Calculated properties

crystal & space group & system & functional & remark & defect formation enthalpy with the Fermi energy at midgap [eV] \\
\hline
beta-NaGaO$_{2}$ & - & Cl on the O site, at (0.11, 0.16, 0.44) on Wyckoff site 4a, growth optimized to form this defect & r2SCAN with HSE06 band edges & - & 0.78 \\
BaSr$_{2}$F$_{6}$ & I4/mmm & La on the Ba site, at the defect's most favorable μ limit & r2SCAN with HSE06 band edges & further charges may be stable & -2.93 \\
perovskite CaSnO$_{3}$ & - & Sb on the Sn site, at the defect's most favorable μ limit & r2SCAN with HSE06 band edges & further charges may be stable & -1.01 \\
fergusonite LaNbO$_{4}$ & - & antisite La on the Nb sublattice, at the defect's most favorable μ limit & r2SCAN with HSE06 band edges & - & 0.53 \\
A-La$_{2}$O$_{3}$ & - & Ta on the La site, at the defect's most favorable μ limit & r2SCAN with HSE06 band edges & further charges may be stable & -0.61 \\
monoclinic Y$_{2}$O$_{3}$ & C2/m & Dy on the Y site, 4i site, fractional coordinates 0.19, 0, 0.14, growth regime where this defect forms most readily & r2SCAN with HSE06 band edges & further charges may be stable & 0.12 \\
Pb$_{3}$ZrTi$_{2}$O$_{9}$ & Pmm2 & antisite Pb on the Zr sublattice, at the defect's most favorable μ limit & r2SCAN with HSE06 band edges & - & 0.83 \\
MgCd3O4 & Pmmm & Cd on Mg's site, in the growth that favours it most & r2SCAN with HSE06 band edges & Its formation energy is below zero at every Fermi level, so either the crystal takes up this defect in bulk, or a competing phase that would limit it isn't listed & -0.55 \\
beta-Ga$_{2}$O$_{3}$ & C2/m & Fe on the Ga site, 4i site, fractional coordinates 0.34, 0, 0.19, growth regime where this defect forms most readily & r2SCAN with HSE06 band edges & - & 0.28 \\
Ba$_{3}$HfF$_{10}$ & Cmcm & Ba self-interstitial, at the defect's most favorable μ limit & r2SCAN with HSE06 band edges & further charges may be stable & 0.72 \\
ZnSe2O5 & Pbcn & Al on Zn's site, in equilibrium with the phases into which the crystal would decompose & r2SCAN with HSE06 band edges & - & 0.95 \\
Ba$_{2}$InGaO$_{5}$ & Imma & Co on the Ga site, at the defect's most favorable μ limit & r2SCAN with HSE06 band edges & - & 0.10 \\
Sr$_{2}$Zr$_{3}$O$_{8}$ & C2/m & Sr self-interstitial, at the defect's most favorable μ limit & r2SCAN with HSE06 band edges & further charges may be stable & -0.74 \\
Zn$_{2}$GaPN$_{4}$ & I-4 & Mn on the Zn site, 2a position, fractional coordinates 0, 0, 0, equilibrated with the crystal's decomposition phases & r2SCAN with HSE06 band edges & - & 0.48 \\
GeNb$_{2}$O$_{6}$ & Cc & W on the Nb site, at (0.33, 0.26, 0.02) on Wyckoff site 4a, growth optimized to form this defect & r2SCAN with HSE06 band edges & further charges may be stable & -0.06 \\
orthorhombic Sc$_{2}$Mo$_{3}$O$_{12}$ & - & Nb on the Mo site, defect on 8d at 0.14, 0.4, 0.38, under the growth conditions where it forms most easily & r2SCAN with HSE06 band edges & - & 1.64 \\
α-Zn$_{2}$V$_{2}$O$_{7}$ & - & Pm on the Zn site, at the defect's most favorable μ limit & r2SCAN with HSE06 band edges & further charges may be stable & 0.76 \\
Lu4Zr3O12 & P1 & Nb on Zr's site, site 1a at 0.39 0.69 0.86, in the growth that favours it most & r2SCAN with HSE06 band edges & - & -0.85 \\
Ba$_{5}$Bi$_{2}$O$_{10}$ & Cc & Ba self-interstitial, at the chemical potentials of the host's decomposition phases & r2SCAN with HSE06 band edges & further charges may be stable & 1.81 \\
AgCd$_{2}$AlO$_{4}$ & I-42m & Si on the Al site, at the chemical potentials of the host's decomposition phases & r2SCAN with HSE06 band edges & further charges may be stable; Its formation energy is below zero at every Fermi level, so either the crystal takes up this defect in bulk, or a competing phase that would limit it isn't listed & -0.79 \\
SiP$_{2}$O$_{7}$ & P6$_{3}$/m & Nb on the Si site, at the defect's most favorable μ limit & r2SCAN with HSE06 band edges & further charges may be stable & 1.23 \\
K2AuP & Cmcm & Mn on Au's site, in the growth that favours it most & r2SCAN+rVV10 with HSE06 band edges & - & 0.76 \\
pyrochlore Sc$_{2}$Si$_{2}$O$_{7}$ & Fd-3m & Ni on the Sc site, at the defect's most favorable μ limit & r2SCAN with HSE06 band edges & - & -0.08 \\
LiGaSi$_{2}$O$_{6}$ clinopyroxene & C2/c & Mg on the Ga site, at the defect's most favorable μ limit & r2SCAN with HSE06 band edges & further charges may be stable; The perfect crystal gains by a distortion that a defect or a carrier set off in another calculation, so it is probably unstable at 0 K, and these numbers are for the undistorted form & -0.15 \\